Compound  Space group  System  Theory  Calculated maximum bandgap in the neighbourhood of the Fermi energy [eV]  Calculated energy gap between occupied and unoccupied states [eV]
Ge₃PO₄F₃  P1, No. 1  S dopant on an O site (S_O) (site 3 of 4), with 25% sulfur  TASK  4.478  4.478